DFT results

Task: estimate the SevenNet-l3i5+D3(BJ) (machine-learned potential) result for MgCd3Zn2Te6 (P3m1) (remark: without LO-TO splitting).
Answer: highest optical phonon frequency at Γ 256 cm-1

Task: estimate the PET-OMat-S (machine-learned potential) result for CeZrNi4 (F-43m) (remark: without LO-TO splitting).
Answer: highest optical phonon frequency at Γ 289 cm-1

Q: What does PBEsol give for AgCoO2 (R-3m) (+1.5% uniaxial deformation along [0001]) (remark: without LO-TO splitting)?
A: The highest optical phonon frequency at Γ is 608 cm-1.

Task: estimate the PBEsol result for B2 AuCd (Pm-3m) (remark: without LO-TO splitting).
Answer: highest optical phonon frequency at Γ 126 cm-1